Calculated properties

* hexagonal wurtzite AlN containing lanthanum on 25% of cation sites, arranged as whole columns along [0001], σ = 0, Al36La12N48 cell, uniform +P → layered hexagonal → −P switching: r²SCAN+rVV10 volume per cation at the transition state 26.75 Å³, c/a (TS) 1.120, calculated band gap (at the transition state) 1.37 eV
* gaseous OsOCl4, name: tetrachlorooxoosmium: ωB97M-V//ωB97X-D3(BJ) (remark: not checked against measurements; far from the other functionals) first vertical ionization energy 10.56 eV, adiabatic ionisation energy 10.48 eV
* SiBrCH3 adsorbate on NbSi2(10-12), Si-terminated: r²SCAN+rVV10//rev-vdW-DF2 (remark: the same calculation in rev-vdW-DF2 missed its lab check) energy of formation from CH4(g), SiH4(g), HBr(g) and H2(g) -1.33 eV
* gaseous IrCl2(NH2)⁺, cation of: amidodichloroiridium: ωB97M-V//ωB97X-D3(BJ) multiplicity of the electronic ground state 2